Calculated properties

HSE06 run on BaYAuSe₃ in Cmcm finished: formation enthalpy = -1.71 eV per atom
r2SCANh run on CdZn₇Ta₈O₂₈ in C2, nonmagnetic calculation finished: formation enthalpy = -2.50 eV per atom